{"formula": "hydroxylated monoclinic HfO2(001) surface (7.6 bridging OH/nm²)", "case": "Hf atom (in Cl2Hf; bonded to 2 Cl, and to 3 O of the surface) of the adsorbed product of the step O-H* + O-HfCl3* → (O)2HfCl2* + HCl (earlier: HfCl4 binds at O-H and loses Cl as HCl), coverage 0.95 per nm²", "xc": "r2SCAN ΔSCF on r2SCAN+rVV10 geometries", "remark": "its lab check passed, but had no case like this; its calibration, in a metal, may not carry over; the product may have lower forms; less sure for a transition metal in a compound", "EB(Hf 4f7/2) (adsorbate-free surface E_vac = 0, calibrated to one experimental line) [eV]": 21.64}